## CdZn₂STe₂ (C222, orthorhombic), (001) biaxial strain, ε = -1%
HSE06 results
maximum distance from Zn to its first-shell neighbors: 2.669 Å
lattice strain perpendicular to the (001) planes: 0.857 %

## Cd₂Zn₂Se₃Te (C2, monoclinic), (001) biaxial strain, ε = +0.5%
HSE06 results
maximum distance from Zn to its first-shell neighbors: 2.643 Å
lattice strain perpendicular to the (001) planes: -0.524 %

## lead zinc selenide (Pb₅ZnSe₆) (C2/m, monoclinic), uniaxial strain ε = +3% along [001]
r2SCAN results
maximum distance from Zn to its first-shell neighbors: 2.433 Å
mean transverse strain ε_trans: -0.798 %